{"compound": "Hg8Cd7PtO16", "space_group": "P21/c", "method": "hybrid DFT (HSE06)", "density [g/cm³]": 8.95, "energy above competing phases [meV/atom]": 53}
{"compound": "tetragonal AlBaSi", "space_group": "P4/nmm", "method": "DFT (r2SCAN)", "magnetic moment [μB per atom]": 0.2}
{"compound": "monoclinic Be2MgTe5Zn2", "space_group": "C2", "method": "r2SCAN+rVV10", "shear modulus [GPa]": 27, "Young's modulus [GPa]": 68}
{"compound": "rhombohedral Ag3S8Ti4", "space_group": "R3m", "method": "hybrid DFT (HSE06)", "calculated least direct gap [eV]": 1.05}
{"compound": "α-Sr2V2O7", "space_group": "P-1", "method": "DFT (r2SCAN)", "density [g/cm³]": 4.04, "energy above competing phases [meV/atom]": -33, "cohesive energy [eV/atom]": 6.02}
{"compound": "Sr2Ni2ScO4Cl2F", "space_group": "Cmcm", "method": "r2SCAN+rVV10", "holes' least distance to the next band, among the states near their edge [eV]": 0.12, "hole mass in the lightest direction [mₑ]": 0.95, "distance from the holes' edge to the other spin's [eV]": 0.00, "holes' distance to the next band at their edge [eV]": 0.20}
{"compound": "cubic AgHf6Hg", "space_group": "Pm-3", "system": "neutral V_Hg defect", "method": "r2SCAN+rVV10", "change of the net moment by a vacancy [μB]": 0.00}
{"compound": "orthorhombic CsCuS", "space_group": "Cmcm", "method": "rev-vdW-DF2", "density [g/cm³]": 3.82, "energy above competing phases [meV/atom]": -40}
{"compound": "monoclinic Ag2Hg2InO12V3", "space_group": "Cc", "system": "(010) face", "method": "DFT (r2SCAN)", "surface energy [J/m²]": 0.6}
{"compound": "orthorhombic F3KOSn", "space_group": "Pnma", "method": "hybrid DFT (HSE06)", "formation energy [eV per atom]": -2.5}
{"compound": "trigonal Br6Mg2Ru", "space_group": "P-31m", "method": "DFT (r2SCAN)", "formation energy [eV per atom]": -1.2}
{"compound": "HgZn3S4", "space_group": "I-42m", "method": "DFT (r2SCAN)", "volume [Å³ per atom]": 21}